Computed values

[optB88-vdW] Ti5Cu (Cmmm, orthorhombic), substitutional Pt on the Cu site (Pt_Cu), on 1 of 6 sublattice sites (remark: doubtful: it includes the strain energy of another functional's geometry): substitutional energy = -2.07 eV
[r2SCAN+rVV10] soluble anhydrite (calcium sulfate) (P6422, hexagonal), substitutional Y on the Ca site (Y_Ca), on 1 of 6 sublattice sites: substitutional energy = 2.17 eV
[HSE06] Nb3Se4 (P63/m, hexagonal), substitutional Br on the Se site (Br_Se) (6-fold site), on 1 of 24 sublattice sites: substitutional energy = 1.12 eV
[SevenNet-l3i5 (machine-learned potential)] GaAlAsSb (Cm, monoclinic), substitutional Mg on the Ga site (Mg_Ga) (site 1 of 3), on 1 of 9 sublattice sites: substitutional energy = -0.49 eV
[r2SCAN+SOC] La2Au4AgGa3 (C222, orthorhombic), substitutional Si on the Ga site (Si_Ga) (4-fold site), on 1 of 9 sublattice sites (remark: doubtful: it includes the strain energy of another functional's geometry): substitutional energy = 0.11 eV
[HSE06] MoB (C2/c), Zr substituting for Mo, 1 in 14: substitutional energy = -0.61 eV
[r²SCAN] scheelite-type LuVO4 (I41/a), Ag substituting for Lu, 1 in 8: substitutional energy = 11.99 eV
[MACE-MPA-0 (machine-learned potential)] Na2HgSnSe4 (I-4), In substituting for Hg, 1 in 4: substitutional energy = -0.74 eV
[PBEsol] Al7P6As (Imm2), Mg substituting for Al (site 1 of 4), 1 in 14: substitutional energy = 1.23 eV
[HSE06] Ga2AlB2As5 (R3m), Sn substituting for Ga (site 2 of 2), 1 in 6: substitutional energy = 2.09 eV
[r²SCAN] Mg9Si5 (P63/m, hexagonal), substitutional Ge on the Si site (Ge_Si) (site 2 of 3), on 1 of 10 sublattice sites: substitutional energy = -0.35 eV
[PBEsol] In3Ga3SSe5, Ge substituting for Ga (next to 1 In, 2 S and 1 Se) in a sheet, 1 in 9 (remark: doubtful): substitutional energy = 1.37 eV
[r²SCAN] Ag2HgSnTe4 (I-42m, tetragonal), substitutional Li on the Hg site (Li_Hg), on 1 of 4 sublattice sites (remark: doubtful): substitutional energy = -1.24 eV
[r2SCAN+SOC] Nb14VPt (P4/mmm, tetragonal), substitutional Mo on the Nb site (Mo_Nb) (site 1 of 5), on 1 of 28 sublattice sites: substitutional energy = -0.24 eV
[r²SCAN] MgCo6AsP3 (P-6m2, hexagonal), substitutional Fe on the Co site (Fe_Co) (4-fold site), on 1 of 18 sublattice sites (remark: doubtful: the cells may be in different spin or electronic states, so their differences needn't come from the stated change): substitutional energy = 0.14 eV
[PBEsol] corundum-type indium sulfide, substitutional Br on the S site (Br_S), on 1 of 18 sublattice sites: substitutional energy = 0.18 eV
[r²SCAN] SrCaPb (Pnma, orthorhombic), substitutional In on the Pb site (In_Pb), on 1 of 8 sublattice sites: substitutional energy = 1.14 eV
[PET-MAD-S 1.6 (machine-learned potential)] YPtPdIn (P63mc, hexagonal), substitutional Sr on the Y site (Sr_Y), on 1 of 8 sublattice sites: substitutional energy = 1.30 eV
[r²SCAN] Na2MgC2O6 (R-3), Ga substituting for C, 1 in 8: substitutional energy = 3.27 eV
[HSE06] Nb9Mo7 (Pm-3m, cubic), substitutional Zr on the Nb site (Zr_Nb) (next to 8 Nb), on 1 of 18 sublattice sites: substitutional energy = 0.71 eV
[r²SCAN] B20 cobalt monosilicide, substitutional Bi on the Co site (Bi_Co), on 1 of 16 sublattice sites: substitutional energy = 8.59 eV
[r²SCAN] chalcopyrite cadmium germanium arsenide, substitutional Pb on the Cd site (Pb_Cd), on 1 of 8 sublattice sites: substitutional energy = 1.44 eV
[r²SCAN] AlB2-type scandium diboride, substitutional O on the B site (O_B), on 1 of 16 sublattice sites: substitutional energy = -0.54 eV
[r2SCAN+rVV10] Ag3Cu2 (R-3m, rhombohedral), substitutional Zn on the Cu site (Zn_Cu) (next to 3 Ag and 9 Cu), on 1 of 16 sublattice sites (remark: doubtful: it includes the strain energy of another functional's geometry): substitutional energy = -0.40 eV